formula & space group & system & theory & remark & surface energy [J/m²] \\
\hline
Ni3In & P63/mmc & (0001) surface, 8.3 Å film & HSE12s & doubtful: it includes the strain energy of another functional's geometry & 0.48 \\
hafnium platinum germanide (HfPtGe) & P-62m, no. 189 & (10-10)-oriented surface, 17.4 Å thick film & r²SCAN+SOC & doubtful: it includes the strain energy of another functional's geometry & 2.20 \\
Mo2PtC & P-3m1 & (10-10) surface, 10.0 Å film & r²SCAN+SOC & - & 2.07 \\
Rh2Pd & P-3m1 & (0001) surface, 13.2 Å film & WC & doubtful: it includes the strain energy of another functional's geometry & 2.60 \\
gold bismuth sulfide (Au5BiS4) & P-1, no. 2 & (100)-oriented surface, 8.1 Å thick film & r2SCAN & - & 0.19 \\
rubidium palladium fluoride (RbPdF6) & R-3m, no. 166 & (11-20)-oriented surface, 11.6 Å thick film & r²SCAN+rVV10 & - & 0.21 \\
Ca5PdAg4 & P4/mmm & (110) surface, 7.6 Å film & r2SCAN & - & 0.68 \\
FrGaP & Immm & (100) surface, 7.7 Å film & PBEsol & - & 0.67 \\
Ni8P & I4/mmm & (101) surface, 9.4 Å film & r2SCAN & doubtful & 2.35 \\
indium aluminum telluride (InAlTe2) & R3m, no. 160 & (11-20)-oriented surface, 6.1 Å thick film & PBEsol & - & 0.33 \\
terbium boride (TbB6) & Pm-3m, no. 221 & (111)-oriented surface, 7.1 Å thick film & PBEsol & - & 1.75 \\
Ca2Au2Al & C2/c & (100) surface, 19.7 Å film & r2SCAN & - & 0.68 \\
La5 N1 S4(11-20) slab & R-3m, no. 166 & 6.0 Å thick film & r²SCAN+SOC & doubtful: it includes the strain energy of another functional's geometry & 1.10 \\
Ca-Pd compound Ca3Pd & Pnma, no. 62 & (100)-oriented surface, 7.7 Å thick film & r2SCAN & - & 0.64 \\
Fe-Co compound FeCo2 & C2/m, no. 12 & (110)-oriented surface, 3.4 Å thick film & EAM (force field) & - & 2.15 \\
Ge1 Rh1 Sc2 Si1(001) slab & C2/m, no. 12 & 8.4 Å thick film & MACE-MPA-0 (machine-learned potential) & - & 1.13 \\
Sc-Zr-Ag compound Sc6Zr2Ag & P-62m, no. 189 & (10-10)-oriented surface, 7.3 Å thick film & BEEF-vdW & doubtful: it includes the strain energy of another functional's geometry & 1.55 \\
Nb-Ni compound NbNi3 & R-3m, no. 166 & (0001)-oriented surface, 6.4 Å thick film & HSE06 & doubtful: it includes the strain energy of another functional's geometry & 2.33 \\
La3 N1 Se1 Te1(110) slab & P2_1/m, no. 11 & 11.4 Å thick film & r2SCAN & - & 0.70 \\
W-Mo compound W5Mo3 & P4/mmm, no. 123 & (110)-oriented surface, 4.4 Å thick film & EAM (force field) & - & 2.40 \\
cadmium tin oxide (CdSnO3) & R3c, no. 161 & (11-20)-oriented surface, 11.1 Å thick film & PBEsol+D3 & doubtful: it includes the strain energy of another functional's geometry & 1.56 \\
barium cobalt nickel phosphide (BaCoNiP2) & I-4m2, no. 119 & (100)-oriented surface, 7.6 Å thick film & r2SCAN & - & 0.89 \\
W-Cr compound WCr & P4/nmm, no. 129 & (001)-oriented surface, 12.0 Å thick film & PBEsol & - & 4.11 \\
sodium mercury fluoride (NaHgF3) & R3c, no. 161 & (11-20)-oriented surface, 11.7 Å thick film & HSE06 & - & 0.28 \\
Ni2Cu7 & P-31m & (10-10) surface, 11.2 Å film & PBEsol & - & 2.23 \\
HfPdCuSi2 & I-4m2 & (100) surface, 5.6 Å film & r²SCAN+D3(BJ)-ATM+SOC & doubtful: it includes the strain energy of another functional's geometry & 2.22 \\
lithium aluminum oxide (LiAlO2) & I4_1/amd, no. 141 & (110)-oriented surface, 6.9 Å thick film & r2SCAN & - & 2.27 \\
indium aluminum phosphide (InAlP2) & I-42d, no. 122 & (110)-oriented surface, 8.0 Å thick film & r²SCAN+D3(BJ) & doubtful: it includes the strain energy of another functional's geometry & 1.01 \\
Zr-Pd-Au compound ZrPd2Au & I4/mmm, no. 139 & (100)-oriented surface, 8.1 Å thick film & PET-MAD-S 1.6 (machine-learned potential) & - & 1.82 \\
C2 Nb1 Si1(100) slab & Pmn2_1, no. 31 & 6.3 Å thick film & PBEsol & - & 2.10 \\
magnesium mercury sulfide (MgHgS2) & R-3m, no. 166 & (11-20)-oriented surface, 3.9 Å thick film & HSE06 & - & 0.12 \\
Ag-Ga compound Ag3Ga2 & R-3, no. 148 & (10-11)-oriented surface, 12.0 Å thick film & r²SCAN+SOC & doubtful: it includes the strain energy of another functional's geometry & 0.51 \\